Calculated properties

According to r2SCAN meta-GGA, the point defect Rh_Ge (site 2 of 2) in germanium(IV) sulfide [Fdd2] (on 1 of 12 sublattice sites) has a total spin moment per cell of 1 Bohr magnetons and a maximum spin magnetic moment on a single atom of 0.362 Bohr magnetons.

According to HSE06 hybrid DFT, the (110) surface of K3In2Br5 [I4/mmm] (9.8 Å film) has a calculated min. direct gap of 2.939 eV.

At the DFT (PBEsol) level, the point defect Rh_Pb in galena (lead(II) sulfide) (on 1 of 16 sublattice sites) shows an a of 5.853 Å, an average bond length at the dopant site (6 nearest neighbors) of 2.492 Å and an atomic volume change ΔΩ/Ω_0 of -2.567 %.

According to HSE06 hybrid DFT, P substituting for Bi (4-fold site) in IrBi3O7 [Cmcm] (1 in 12) (remark: doubtful: it includes the strain energy of another functional's geometry) has a substitutional energy of -1.03 eV.

At the DFT (PBEsol) level, the (11-20) surface of CoNiAl6 [R3m] (6.9 Å film) shows a work function φ of 4.17 eV.

According to WC, LiSr2CuO4 [P4/mmm] has a calculated largest energy gap near the Fermi level of 0.320 eV and a calculated energy gap between occupied and unoccupied states of 0.320 eV.

At the r2SCAN meta-GGA level, Hg6ZnCd5Se4Te8 [Fmm2] shows an E_mix (ref. Hg3Zn3Se2Te4 and Hg3Cd3Se2Te4, both Pmm2) of 0.326 meV per atom.

At the r2SCAN meta-GGA level, the point defect Zn_Al⁰ in CaZn2AlSi [I-4m2] (cell size N_atoms = 25) shows a density of states within about 0.4 eV of the Fermi energy of 0.214 states/eV per atom.

At the r²SCAN+D3(BJ) level, the point defect Al_C in copper(I) dicyanamide [Cmcm] (on 1 of 12 sublattice sites) shows a total spin moment per cell of 1 Bohr magnetons and a maximum spin magnetic moment on a single atom of 0.238 Bohr magnetons.

According to r²SCAN+D3(BJ)-ATM, the point defect V_S⁰ (site 4 of 4) in a sheet of scandium thiophosphate (36-atom cell, chemical potentials of the pure elements) has a formation energy of 1.70 eV.

At the BEEF-vdW level, ordered GeSe0.25Te0.75 [P2/c] (remark: doubtful: it includes the strain energy of another functional's geometry) shows an E_form of -0.09 eV/atom.

At the OFR2 level, the (001) surface of BaCuSi [P213] (13.1-Å-thick slab) (remark: doubtful: it includes the strain energy of another functional's geometry) shows a surface formation energy of 0.81 J m-2.